Simulation summary

Compound & Space group & Functional & Volume [Å³ per atom] \\
\hline
Mn-Co-Ni compound MnCoNi10 & C2/m, monoclinic & DFT (PBEsol) & 10.5 \\